Calculated properties

| Crystal | Space group | System | Functional | Remark | Common logarithm of the permeability coefficient in atoms per metre per second at 100 °C | Common logarithm of the permeability coefficient in atoms per metre per second at 400 °C | Common logarithm of the permeability coefficient in atoms per metre per second at 800 °C |
|---|---|---|---|---|---|---|---|
| NbB2 | P6/mmm | O migration by the interstitial mechanism, in the fastest direction, within the (001) plane, under 1 bar each of H2O and H2, as if the solution stayed dilute and no compound formed | r2SCAN+rVV10 + harmonic transition-state theory on rescaled r2SCAN geometries and vibrations | not checked against measurements; the real crystal is probably full of vacancies, unlike this ideal one | -45.7 | -16.4 | -2.8 |
| Co1 Si1 | P213 | N diffusing interstitially, p(NH3) = p(H2) = 1 bar, assuming a dilute solution and no compound formation | r2SCAN + harmonic transition-state theory | not checked against measurements | -39.4 | -11.4 | 1.8 |